Crystal & Space group & Theory & Average of the 5 shortest interatomic distances from the Lu site [Å] \\
\hline
ScLu$_2$AlO$_6$ & C2/m, No. 12 & HSE06 & 2.252 \\